Calculated properties

compound & symmetry & case & theory & remark & result \\
\hline
Sn$_{2}$GeSeTe$_{2}$ & P3m1 & - & LDA & without LO-TO splitting & highest phonon wavenumber at q = 0 (without LO–TO splitting) 164 cm^-1 \\
Sc$_{3}$InS$_{3}$Se$_{3}$ & R3m & - & LDA & - & harmonic mean of the directional hole effective masses 0.565 m_e \\
ScBN2 & P3m1 & - & PBEsol & without LO-TO splitting & highest phonon wavenumber at q = 0 (without LO–TO splitting) 1181 cm^-1 \\
Pb$_{3}$HfNb$_{2}$O$_{9}$ & Cmmm & (001) plane strained biaxially by -1% & r2SCAN & - & average volume per atom 13.4 Å³ per atom \\